compound, symmetry, system, functional, remark, result
cubic Y2O3, Ia-3, "Al on Y's site next to a vacancy of Y, charge -3, on the Y site with 6 O at 2.28 Å and the Y site with 6 O at 2.25 to 2.33 Å, atom: O with 3 Y at 2.14 to 2.25 Å, 2.6 Å from the defect", r2SCAN ΔSCF, such values missed their lab check, ΔEB(O 1s) relative to the perfect crystal -1.46 eV; initial-state contribution to the O 1s core-level shift relative to the perfect crystal -1.46 eV; final-state contribution to the O 1s core-level shift relative to the perfect crystal 0.00 eV
monoclinic zirconium(IV) oxide, -, "rhodium on the zirconium site (Rh(Zr)), charge -3, atom: O with 2 Zr at 2.02 to 2.14 Å and 1 Rh at 2.09 Å, 2.1 Å from the defect", PBEsol ΔSCF on r2SCAN geometries, such values missed their lab check, ΔEB(O 1s) relative to the same site in the perfect lattice -0.65 eV; O 1s binding energy minus its site-averaged value in the defect-free lattice -0.88 eV
amorphous 5:1:6 indium-gallium-zinc oxide, -, "O atom (neighbours Zn at 1.94 Å (which has 3 O), Zn at 1.98 Å (4 O), Zn at 1.98 Å (4 O), In at 2.16 Å (5 O); 3.17 Å from the defect) at an O vacancy (charge +2; the missing O was bonded to 1 In and 2 Zn; nearest metals In at 2.2 Å, Zn at 2.7 Å, Zn at 2.8 Å, Zn at 2.8 Å and Zn at 3.0 Å)", r2SCAN ΔSCF, "not checked against measurements; a learned potential made the glass; includes a lasting rearrangement of the glass; without the cell's charged background, about 0.2 eV higher per unit of positive charge", O 1s XPS binding energy shift vs. the mean over O atoms in the defect-free film 0.51 eV
amorphous In-Zn oxide (In:Zn = 1:1), -, "O atom (of a hydroxyl; neighbours In at 2.20 Å (which has 6 O), In at 2.22 Å (6 O), In at 2.37 Å (6 O); H at 1.020 Å; 1.02 Å from the defect) at interstitial H (charge -1; as a hydroxyl; nearest metals In at 2.5 Å, In at 2.5 Å, In at 2.7 Å, Zn at 2.8 Å and In at 2.9 Å)", HSE06 ΔSCF on r2SCAN geometries, "a learned potential made the glass; it may ionize in a larger cell; metals trap two of the electrons, and in HSE06 such forms are almost never as stable as charge +1; without the cell's charged background, about 0.2 eV higher per unit of positive charge", O 1s XPS binding energy shift vs. the mean over O atoms in the defect-free film 0.90 eV
SiO2 on Si(111), -, O atom (bonded to 2 Si at 1.62 to 1.64 Å with an angle of 153°; 1.9 Å from the defect's centre; 1.0 Å into the amorphous SiO2 from the interface) at a Si vacancy (charge -1; spin moment 1 μB; 0.9 Å into the Si from the interface) in a stack, HSE06 ΔSCF, atoms' shifts narrowly missed their lab check; one small model of the interface; the mean of any spin-split line; the carrier is trapped on other atoms nearby, O 1s core-level shift relative to the same atom in the defect-free structure -0.24 eV
amorphous InGaZnO4 with a low mass density of 5.53 g cm⁻³, -, hydroxyl's O at interstitial H (charge +1), LAK ΔSCF on r2SCAN geometries, "a learned potential made the glass; without the cell's charged background, about 0.2 eV higher per unit of positive charge; some sites aren't minima in HSE06; some sites include a lasting rearrangement of the glass", "mean shift in O 1s core-electron binding energy (ΔCEBE) across 37 sites, measured from the oxygen average in the defect-free film 1.67 eV; lowest of 37 site-resolved oxygen 1s binding-energy shifts, with the oxygen mean in the defect-free film taken as zero 0.71 eV; O 1s core-level binding energy shift relative to the O average in the defect-free film (maximum over 37 sites) 2.68 eV; chemical shift of the O 1s binding energy with respect to its average in the defect-free film, averaged over the 7 O atoms bound to 1 Ga and 2 Zn 2.01 eV; mean O 1s core-level binding-energy shift over the 6 sites bonded to 2 In (relative to the O mean in the defect-free film) 1.42 eV"
amorphous ZrO2 on amorphous Al2O3, -, O atom (bonded to 4 Zr at 2.07 to 2.78 Å; 3.1 Å from the defect's centre; 5.9 Å into the amorphous ZrO2 from the other interface) at an O vacancy (charge +2; 5.7 Å into the amorphous ZrO2 from the interface) in a stack, PBEsol ΔSCF on HSE06 geometries, atoms' shifts narrowly missed their lab check; one small model of the interface; includes a wider rearrangement of the stack, "O 1s core-level shift relative to the same atom in the defect-free structure 0.70 eV; initial-state part of the defect-induced O 1s BE shift (same atom, with vs. without the defect) 0.64 eV; screening part of the defect-induced O 1s core-level shift (same atom, with vs. without the defect) 0.06 eV"
amorphous 2:1:2 indium-gallium-zinc oxide, -, "O atom (of a hydroxyl; neighbours In at 2.12 Å (which has 6 O), In at 2.17 Å (5 O); H at 0.970 Å; 0.97 Å from the defect) at interstitial H (charge -1; as a hydroxyl; nearest metals In at 2.6 Å, In at 2.6 Å, Zn at 2.8 Å, In at 2.9 Å and Zn at 3.1 Å)", HSE06 ΔSCF on r2SCAN geometries, "a learned potential made the glass; it may ionize in a larger cell; metals trap two of the electrons, and in HSE06 such forms are almost never as stable as charge +1; without the cell's charged background, about 0.2 eV higher per unit of positive charge", O 1s XPS binding energy shift vs. the mean over O atoms in the defect-free film 1.38 eV